DFT results

| Formula | Case | Theory | Vertical displacement of WF at 177.03 fs [Å] | Vertical displacement of WF at 239.14 fs [Å] |
|---|---|---|---|---|
| F/W(110) at a coverage of 3.5 atoms/nm² | recoil ejection of WF from the surface, whole WF group kicked away from the surface along its normal, ligands shared with neighbours included, 10 W-W and 1 F-W surface bonds, W 1.57 Å below the topmost atom, 0.85 nm² slab cell at 0 K, single trajectory, 11.69 eV recoil | r2SCAN molecular dynamics | 3.51 | 4.01 |